OH-terminated amorphous Ta$_{2}$O$_{5}$ (4.7 OH nm⁻²), reaction O-H* + Hf(NEtMe)4 → O-Hf(NEtMe)3* + HNEtMe (Hf(NEtMe)4 = tetrakis(ethylmethylamido)hafnium), lateral cell area 1.27 nm², under 10 Pa of gas
functional: transition-state theory on ωB97M-V//r²SCAN+rVV10
remark: r2SCAN+rVV10 missed its lab check on sticking probabilities; an upper limit; crowded by its periodic images; no saddle was found; one patch of a glass that a learned potential made; the slab has a lower form
log10 of net reaction events per site per second at 150 °C, disregarding competing reactions: 4.1
log10 of net reaction events per site per second at 250 °C, disregarding competing reactions: 4.1
log10 of net reaction events per site per second at 350 °C, disregarding competing reactions: 4.0
log10 of net reaction events per site per second at 450 °C, disregarding competing reactions: 4.0

OH-terminated amorphous SiO$_{2}$ (4.1 OH nm⁻²), reaction APTES → SiC9H23NO3(H)* (in which the surface's O-H bond parts, with what it took from the surface in brackets; APTES = (3-aminopropyl)triethoxysilane), lateral cell area 1.45 nm², under 10 Pa of gas
functional: transition-state theory on optB88-vdW//r²SCAN+rVV10
remark: r2SCAN+rVV10 missed its lab check on sticking probabilities; no saddle was found; one patch of a glass that a learned potential made; the product can fall back, so it assumes a further step that takes 1 s; the slab has a lower form
log10 of net reaction events per site per second at 150 °C, disregarding competing reactions: 4.2
log10 of net reaction events per site per second at 250 °C, disregarding competing reactions: 3.1
log10 of net reaction events per site per second at 350 °C, disregarding competing reactions: -0.2
log10 of net reaction events per site per second at 450 °C, disregarding competing reactions: -2.6

clean C54-TiSi$_{2}$(001), reaction [C4H9S]* + MoCl5 → Cl* + [C4H9S]MoCl4 at a full inhibitor layer of butanethiol (bound by BuSH → C4H9S* + H*; 5.1 per nm²), less one molecule per cell,, lateral cell area 1.57 nm², under 10 Pa of gas
functional: transition-state theory on rev-vdW-DF2//r²SCAN+rVV10
remark: not checked against measurements; no saddle was found; the products lie above the transition state; the slab has a lower form; with estimated vibrations
log10 of net reaction events per site per second at 250 °C, disregarding competing reactions: 1.6
log10 of net reaction events per site per second at 400 °C, disregarding competing reactions: 3.7
log10 of net reaction events per site per second at 550 °C, disregarding competing reactions: 3.9

OH-terminated amorphous TiO$_{2}$ (4.1 OH nm⁻²), reaction O-H* + HfCl4 → O-HfCl3* + HCl at a full inhibitor layer of acetylacetone (enol) (bound by Hacac + OH* → C5H7O2* + H2O; 2.0 per nm²), less one molecule per cell,, lateral cell area 1.46 nm², under 10 Pa of gas
functional: transition-state theory on rev-vdW-DF2//r²SCAN+rVV10
remark: not checked against measurements; one patch of a glass that a learned potential made; with estimated vibrations
log10 of net reaction events per site per second at 150 °C, disregarding competing reactions: 4.0
log10 of net reaction events per site per second at 250 °C, disregarding competing reactions: 4.1
log10 of net reaction events per site per second at 350 °C, disregarding competing reactions: 3.9

bare (110) face of tungsten, reaction Hf(NMe2)4 → Hf(NMe2)3* + NMe2* (Hf(NMe2)4 = tetrakis(dimethylamido)hafnium) at a full inhibitor layer of ethanol (bound by EtOH → C2H5O* + ½ H2; 6.7 per nm²), lateral cell area 1.48 nm², under 10 Pa of gas
functional: transition-state theory on optB88-vdW//r²SCAN+rVV10
remark: not checked against measurements; a higher saddle may lie on the way; a product has no bond to the surface, and might desorb; the inhibitors move aside, over an unknown barrier; the product can fall back, so it assumes a further step that takes 1 s; with estimated vibrations
log10 of net reaction events per site per second at 150 °C, disregarding competing reactions: -44.6
log10 of net reaction events per site per second at 250 °C, disregarding competing reactions: -38.1
log10 of net reaction events per site per second at 350 °C, disregarding competing reactions: -35.1

amorphous WO3 with 4.1 OH per nm² (a model of tungsten's native oxide), carrying the product of O-H* + MoO2Cl2 → O-MoO2Cl* + HCl, reaction MoO2Cl* + H2 → MoHOCl(OH)*, lateral cell area 1.46 nm², under 10 Pa of gas
functional: transition-state theory on HSE06-D3(BJ)//r²SCAN+rVV10
remark: not checked against measurements; one patch of a glass that a learned potential made; the precursor's own reaction is doubtful; the product can fall back, so it assumes a further step that takes 1 s; with estimated vibrations
log10 of net reaction events per site per second at 150 °C, disregarding competing reactions: -18.4
log10 of net reaction events per site per second at 250 °C, disregarding competing reactions: -16.0
log10 of net reaction events per site per second at 350 °C, disregarding competing reactions: -15.3
log10 of net reaction events per site per second at 450 °C, disregarding competing reactions: -14.8

pristine TiN(100), reaction iPrOH → OiPr* + H* (by O-H scission, with the H going to the surface's N; iPrOH = isopropanol), lateral cell area 1.16 nm², under 10 Pa of gas
functional: transition-state theory on rev-vdW-DF2//r²SCAN+rVV10
remark: this method missed its lab check on sticking probabilities; its electronic state is in doubt; the product can fall back, so it assumes a further step that takes 1 s
log10 of net reaction events per site per second at 150 °C, disregarding competing reactions: -4.7
log10 of net reaction events per site per second at 250 °C, disregarding competing reactions: -6.2
log10 of net reaction events per site per second at 350 °C, disregarding competing reactions: -7.2
log10 of net reaction events per site per second at 450 °C, disregarding competing reactions: -7.9

OH-terminated amorphous Al$_{2}$O$_{3}$ (7.2 OH nm⁻²), reaction O-[C6H15Si]* + MoO2Cl2 → O-MoOCl2(O[C6H15Si])* at a full inhibitor layer of butyl(dimethylamino)dimethylsilane (bound by SiMe2(nBu)(NMe2) + H* → SiC6H15* + C2H7N; 2.7 per nm²), less one molecule per cell,, lateral cell area 1.11 nm², under 10 Pa of gas
functional: transition-state theory on r²SCAN+rVV10
remark: not checked against measurements; an unconfirmed saddle; one patch of a glass that a learned potential made; the product can fall back, so it assumes a further step that takes 1 s; the reference layer relaxed to a lower form; the slab has a lower form; with estimated vibrations
log10 of net reaction events per site per second at 250 °C, disregarding competing reactions: -3.4
log10 of net reaction events per site per second at 400 °C, disregarding competing reactions: -4.5
log10 of net reaction events per site per second at 550 °C, disregarding competing reactions: -6.2

(2×1)-reconstructed Si$_{0.5}$Ge$_{0.5}$(100) with each dimer atom capped by one H, reaction PH3 → PH2* + H* (opening one of the surface's Si-Ge bonds), lateral cell area 1.22 nm², under 10 Pa of gas
functional: transition-state theory on rev-vdW-DF2//r²SCAN+rVV10
remark: this method missed its lab check on sticking probabilities; one random arrangement of the alloy; the product can fall back, so it assumes a further step that takes 1 s
log10 of net reaction events per site per second at 150 °C, disregarding competing reactions: -14.8
log10 of net reaction events per site per second at 250 °C, disregarding competing reactions: -11.8
log10 of net reaction events per site per second at 350 °C, disregarding competing reactions: -10.0
log10 of net reaction events per site per second at 450 °C, disregarding competing reactions: -9.9

bare (110) face of molybdenum, reaction Mo(PhEt)2 → C16H19Mo* + H* (by C-H scission; Mo(PhEt)2 = bis(ethylbenzene)molybdenum) at a full inhibitor layer of butylphosphonic acid (bound by BuPO3H2 → PC4H10O3* + ½ H2; 5.9 per nm²), lateral cell area 1.54 nm², under 10 Pa of gas
functional: transition-state theory on rev-vdW-DF2//r²SCAN+rVV10
remark: not checked against measurements; from a constrained structure, not a true saddle; the final products' energy is unknown; the inhibitors move aside, over an unknown barrier; with estimated vibrations
log10 of net reaction events per site per second at 150 °C, disregarding competing reactions: -129.1
log10 of net reaction events per site per second at 250 °C, disregarding competing reactions: -104.8
log10 of net reaction events per site per second at 350 °C, disregarding competing reactions: -88.3

bare (0001) face of ruthenium, reaction HfCl4 → HfCl3* + Cl* at a full inhibitor layer of 3-hexyne (bound by hexyne → C6H9* + ½ H2; 3.2 per nm²), less one molecule per cell,, lateral cell area 1.57 nm², under 10 Pa of gas
functional: transition-state theory on r²SCAN+rVV10
remark: not checked against measurements; from a constrained structure, not a true saddle; the product can fall back, so it assumes a further step that takes 1 s; the top may be a constrained point on the way into the layer; with estimated vibrations
log10 of net reaction events per site per second at 150 °C, disregarding competing reactions: 3.1
log10 of net reaction events per site per second at 250 °C, disregarding competing reactions: 0.2
log10 of net reaction events per site per second at 350 °C, disregarding competing reactions: -1.9

amorphous HfO2 with 6.7 OH per nm², reaction O-H* + HfCl4 → O-HfCl3* + HCl at a full inhibitor layer of aniline (bound by aniline + OH* → C6H6N* + H2O; 4.2 per nm²), 1.19 nm² cell, gas at 10 Pa
functional: transition-state theory on ωB97M-V//r²SCAN+rVV10
remark: not checked against measurements; one patch of a glass that a learned potential made; with estimated vibrations
log10 of net reaction events per site per second at 150 °C, disregarding competing reactions: -4.3
log10 of net reaction events per site per second at 250 °C, disregarding competing reactions: -3.9
log10 of net reaction events per site per second at 350 °C, disregarding competing reactions: -3.6

hydroxylated monoclinic ZrO$_{2}$($\bar{1}$11) with 4.5 bridging OH nm⁻², reaction Ru(chd)(CO)3 → RuC9H8O3* (in which its C bonds to the surface's O; Ru(chd)(CO)3 = tricarbonyl(1,3-cyclohexadiene)ruthenium), lateral cell area 1.33 nm², under 10 Pa of gas
functional: transition-state theory on optB88-vdW//r²SCAN+rVV10
remark: r2SCAN+rVV10 missed its lab check on sticking probabilities; the product can fall back, so it assumes a further step that takes 1 s; with estimated vibrations
log10 of net reaction events per site per second at 150 °C, disregarding competing reactions: -12.3
log10 of net reaction events per site per second at 250 °C, disregarding competing reactions: -13.1
log10 of net reaction events per site per second at 350 °C, disregarding competing reactions: -13.6
log10 of net reaction events per site per second at 450 °C, disregarding competing reactions: -14.0

Cu native-oxide surrogate, Cu$_{2}$O(100) with 5.6 bridging OH per square nanometer, reaction butanal → C4H7O* + H* (as an enolate), lateral cell area 1.43 nm², under 10 Pa of gas
functional: transition-state theory on HSE06-D3(BJ)//r²SCAN+rVV10
remark: r2SCAN+rVV10 missed its lab check on sticking probabilities; a by-product's leaving isn't counted; a lower path may exist; the product can fall back, so it assumes a further step that takes 1 s; with estimated vibrations
log10 of net reaction events per site per second at 150 °C, disregarding competing reactions: -13.0
log10 of net reaction events per site per second at 250 °C, disregarding competing reactions: -11.3
log10 of net reaction events per site per second at 350 °C, disregarding competing reactions: -11.7
log10 of net reaction events per site per second at 450 °C, disregarding competing reactions: -12.1

Si(110), with one H on each top Si atom, reaction Si-H* + SiH4 → Si-SiH3* + H2, 1.25 nm² cell, gas at 10 Pa
functional: transition-state theory on r²SCAN+rVV10
remark: this method missed its lab check on sticking probabilities; a lower path may exist
log10 of net reaction events per site per second at 150 °C, disregarding competing reactions: -26.3
log10 of net reaction events per site per second at 250 °C, disregarding competing reactions: -20.8
log10 of net reaction events per site per second at 350 °C, disregarding competing reactions: -17.0
log10 of net reaction events per site per second at 450 °C, disregarding competing reactions: -14.2

adsorbate-free (010) face of NiSi (Miller indices referred to the Pnma cell with b shortest), reaction SiMe3(NMe2) → SiMe3* + NMe2* (SiMe3(NMe2) = (dimethylamino)trimethylsilane), lateral cell area 1.13 nm², under 10 Pa of gas
functional: transition-state theory on optB88-vdW//r²SCAN+rVV10
remark: r2SCAN+rVV10 missed its lab check on sticking probabilities; the product can fall back, so it assumes a further step that takes 1 s; the slab has a lower form
log10 of net reaction events per site per second at 150 °C, disregarding competing reactions: -2.0
log10 of net reaction events per site per second at 250 °C, disregarding competing reactions: -4.3
log10 of net reaction events per site per second at 350 °C, disregarding competing reactions: -6.0
log10 of net reaction events per site per second at 450 °C, disregarding competing reactions: -7.3

bare (111) face of rhodium, reaction H2 → H* + H*, lateral cell area 0.99 nm², under 10 Pa of gas
functional: transition-state theory on rev-vdW-DF2//r²SCAN+rVV10
remark: r2SCAN+rVV10 missed its lab check on barriers; assumes that the H is carried off; its electronic state is in doubt; no saddle was found; r2SCAN+rVV10's magnetism here may be an artefact; the adsorbed molecule has a nearly broken bond
log10 of net reaction events per site per second at 150 °C, disregarding competing reactions: 5.3
log10 of net reaction events per site per second at 250 °C, disregarding competing reactions: 5.2
log10 of net reaction events per site per second at 350 °C, disregarding competing reactions: 5.2
log10 of net reaction events per site per second at 450 °C, disregarding competing reactions: 5.1

amorphous MoO3 with 4.1 OH per nm² (a model of molybdenum's native oxide), reaction MoCl5 → MoCl4* + Cl* at a full inhibitor layer of 3-hexyne (bound by hexyne + H* → C6H11*; 2.7 per nm²), 1.46 nm² cell, gas at 10 Pa
functional: transition-state theory on rev-vdW-DF2//r²SCAN+rVV10
remark: not checked against measurements; a product has no bond to the surface, and might desorb; a surface atom is drawn up, over an unknown barrier; an unconfirmed saddle; may be too low, as electrons probably enter the slab's coarsely sampled conduction band; one patch of a glass that a learned potential made; the product can fall back, so it assumes a further step that takes 1 s; with estimated vibrations
log10 of net reaction events per site per second at 250 °C, disregarding competing reactions: 0.9
log10 of net reaction events per site per second at 400 °C, disregarding competing reactions: -2.5
log10 of net reaction events per site per second at 550 °C, disregarding competing reactions: -4.7

amorphous Si$_{3}$N$_{4}$ with surface densities of 4.3 NH$_{2}$ and 4.3 NH per nm², reaction [C5H7O2]* + MoCp2H2 → H* + [C5H7O2]MoH(C5H5)2 (MoCp2H2 = bis(cyclopentadienyl)dihydridomolybdenum) at a full inhibitor layer of acetylacetone (enol) (bound by Hacac + NH2* → C5H7O2* + NH3; 3.4 per nm²), less one molecule per cell,, lateral cell area 1.16 nm², under 10 Pa of gas
functional: transition-state theory on HSE06-D3(BJ)//r²SCAN+rVV10
remark: not checked against measurements; a higher saddle may lie on the way; a spectator ligand has slipped on or left its metal; an unconfirmed saddle; its edge-sharing tetrahedra may be unusually reactive; one patch of a glass that a learned potential made; the separated products may be too high; the slab has a lower form; with estimated vibrations
log10 of net reaction events per site per second at 150 °C, disregarding competing reactions: -51.1
log10 of net reaction events per site per second at 250 °C, disregarding competing reactions: -41.7
log10 of net reaction events per site per second at 350 °C, disregarding competing reactions: -35.2

bare (111) face of copper, reaction HfI4 → HfI3* + I* at a full inhibitor layer of pyridine (bound by pyridine → C5H4N* + ½ H2; 4.7 per nm²), lateral cell area 1.48 nm², under 10 Pa of gas
functional: transition-state theory on r²SCAN+rVV10
remark: not checked against measurements; the inhibitors move aside, over an unknown barrier; the product can fall back, so it assumes a further step that takes 1 s; with estimated vibrations
log10 of net reaction events per site per second at 150 °C, disregarding competing reactions: -15.1
log10 of net reaction events per site per second at 250 °C, disregarding competing reactions: -14.8
log10 of net reaction events per site per second at 350 °C, disregarding competing reactions: -14.6

bare CoSi$_{2}$(111) slab with a Si-Co-Si top trilayer, reaction MoO2Cl2 → MoO2Cl* + Cl*, lateral cell area 1.10 nm², under 10 Pa of gas
functional: transition-state theory on r²SCAN+rVV10
remark: this method missed its lab check on sticking probabilities; a higher saddle may lie on the way; other bonds change too; the adsorbed molecule has a nearly broken bond; the product can fall back, so it assumes a further step that takes 1 s
log10 of net reaction events per site per second at 150 °C, disregarding competing reactions: -0.8
log10 of net reaction events per site per second at 250 °C, disregarding competing reactions: -0.7
log10 of net reaction events per site per second at 350 °C, disregarding competing reactions: -0.6
log10 of net reaction events per site per second at 450 °C, disregarding competing reactions: -0.6

hydroxylated hexagonal La$_{2}$O$_{3}$(0001) slab with a surface OH concentration of 10.0 nm⁻², reaction O-H* + SiMe3(NMe2) → O-SiMe3* + HNMe2 (SiMe3(NMe2) = (dimethylamino)trimethylsilane), lateral cell area 1.20 nm², under 10 Pa of gas
functional: transition-state theory on HSE06-D3(BJ)//r²SCAN+rVV10
remark: r2SCAN+rVV10 missed its lab check on sticking probabilities; the slab has a lower form; the surface has many forms, and lower ones may exist
log10 of net reaction events per site per second at 150 °C, disregarding competing reactions: -4.1
log10 of net reaction events per site per second at 250 °C, disregarding competing reactions: -3.9
log10 of net reaction events per site per second at 350 °C, disregarding competing reactions: -3.8
log10 of net reaction events per site per second at 450 °C, disregarding competing reactions: -3.7

wurtzite CoO(0001) with 5.7 bridging OH per nm² (a model of native cobalt oxide), reaction O-H* + RuCp2 → O-Ru(C5H5)* + CpH (RuCp2 = bis(cyclopentadienyl)ruthenium), lateral cell area 1.40 nm², under 10 Pa of gas
functional: transition-state theory on r²SCAN+rVV10
remark: this method missed its lab check on sticking probabilities; with estimated vibrations
log10 of net reaction events per site per second at 150 °C, disregarding competing reactions: -13.6
log10 of net reaction events per site per second at 250 °C, disregarding competing reactions: -10.3
log10 of net reaction events per site per second at 350 °C, disregarding competing reactions: -8.2
log10 of net reaction events per site per second at 450 °C, disregarding competing reactions: -6.8